Computed values

DD-PBE0 on HSE06 geometries gives Ti on Hf's site next to Y on Hf's site in monoclinic HfO2 (P21/c) (charge 0, spin 1/2, about C1 symmetry) (remark: a lower, rearranged state exists) a combined contribution of all hafnium atoms to the net spin magnetisation of -0.03 electrons, a combined contribution of all oxygen atoms to the net spin magnetisation of 1.04 electrons, a combined contribution of all titanium atoms to the net spin magnetisation of -0.02 electrons and a combined contribution of all yttrium atoms to the net spin magnetisation of 0.01 electrons.